Calculated properties

1. cubic GaN doped with magnesium to a concentration of 10^15.8 cm⁻³ and annealed at 860 °C after growth at 1100 °C, anion share 1 and a hydrogen pressure of 10^0 bar: r2SCAN (remark: hydrogen from H2 or its compound with the anion, whichever gives it the lower chemical potential) 300 K Fermi level 0.250 eV, acceptor energy level 0.127 eV
2. lithium-doped ZnO with a dopant concentration of 10^15 cm⁻³, annealed at 1025 °C after growth at 1100 °C, an anion share of 0.75 and a hydrogen partial pressure of 10^0 bar: r2SCAN (remark: hydrogen from H2 or its compound with the anion, whichever gives it the lower chemical potential) 300 K Fermi level 0.294 eV, log10 of the solubility limit in cm⁻³ 20.81
3. aluminum-doped GeO<sub>2</sub> with a dopant concentration of 10^15 cm⁻³, annealed at 1000 °C after growth at 1200 °C, an anion share of 1 and a hydrogen partial pressure of 10^0 bar: r2SCAN (remark: hydrogen from H2 or its compound with the anion, whichever gives it the lower chemical potential) 300 K Fermi level 0.275 eV, acceptor energy level 0.112 eV, log10 of the solubility limit in cm⁻³ 20.74, supersaturation Δμ -2.68 eV
4. magnesium-doped c-AlN grown at 1300 °C (anion share 1) with a doping level of 10^15.5 cm⁻³: r2SCAN 300 K Fermi level 0.321 eV, log10 of the solubility limit in cm⁻³ 18.80, supersaturation Δμ -1.91 eV